formula, symmetry, theory, remark, heat of formation [eV per atom]
tetragonal Pd2InGa, P4/mmm, DFT (PBEsol), -, -0.57
tetragonal AuGaTe2, I-42d, PET-MAD-S 1.6+D3(BJ) (machine-learned potential), -, -0.24
double perovskite Ba2ScTaO6, Fm-3m, r2SCAN meta-GGA, -, -3.50
MoNiGe, Imma, optB86b-vdW, doubtful: it includes the strain energy of another functional's geometry, -0.15
tetragonal Au2PtIn, I4/mmm, SCAN, doubtful: it includes the strain energy of another functional's geometry, -0.19
cubic MnCo7, Fm-3m, DFT (PBEsol), -, 0.06
tetragonal Al5As4Sb, I-4, WC, doubtful: it includes the strain energy of another functional's geometry, -0.38
tetragonal Mg3Sc4Al, P4/mmm, optB86b-vdW, -, -0.15
trigonal AlAu2Cu9, P-3m1, optPBE-vdW, -, -0.07
orthorhombic K2MgH3F, Immm, PET-MAD-S 1.6+D3(BJ) (machine-learned potential), -, -1.14
ZnGa2STe2Se, P1, PBEsol+D3(BJ), -, -0.45
Y2Au2Ga, Cmmm, DFT (PBEsol), -, -0.78